Simulation summary

Crystal  Space group  Theory  Remark  Highest Γ-point phonon frequency [cm^-1]
PbNi<sub>4</sub>Ca<sub>4</sub>  #12  PBEsol  without LO-TO splitting  267
Bi<sub>2</sub>ZnO<sub>6</sub>  #5  PET-MAD-S 1.6 (machine-learned potential)  without LO-TO splitting  658